TiTaB2 (Pmc21) | r²SCAN | net spin moment 0.00 μB/atom
Ba3LaLu2ScO9 (R3, rhombohedral) | r²SCAN | net spin moment 0.00 μB/atom
Rb4Li6Mg5H7F13 (Pmmm, orthorhombic) | HSE | theoretical band gap E_g 6.52 eV
gadolinium stannate (Fd-3m, cubic) | r²SCAN | shear modulus μ 99 GPa | Young's modulus 251 GPa
SrSb2Te4 (R-3m, rhombohedral) | r2SCAN+rVV10 | net spin moment 0.00 μB/atom
PbLaCuSe3 (Pnma, orthorhombic) | HSE | net spin moment 0.00 μB/atom
Mg3Nb2O8 (C2/m, monoclinic), (010)-oriented surface | r²SCAN (remark: may be polar) | surface energy per unit area 2.27 J m-2
β-dibarium titanate | HSE | theoretical minimum direct band gap 5.86 eV
V4NiB4 (C2/m, monoclinic), (001)-oriented surface, no spin | r²SCAN | E_vac − E_F 4.45 eV
1T-LiTiS2 (P-3m1), (01-13) surface | r²SCAN | surface energy per unit area 0.58 J m-2
InIrS3 (I4_1/amd, tetragonal) | GGA-PBEsol | mean atomic volume 20.7 A^3/atom
bixbyite Al2O3 (Ia-3) | r²SCAN | theoretical density 3.86 g cm⁻³ | decomposition energy ΔE_d (compound minus competing phases) 40 meV/atom | cohesion energy 6.41 eV/atom [observed: Al2O3 (phase not stated): density = 3.96 g/cm³, cohesive energy = 3081.9 kJ/mol (atomization enthalpy from thermochemical formation enthalpies)]